DFT results

Sn₂MgSe₄ [C2] by r2SCAN+rVV10 → energy above hull 130 meV/atom, cohesive energy 3.41 eV/atom, density 4.66 g/cm³, formation energy with spin-orbit coupling -0.613 eV/atom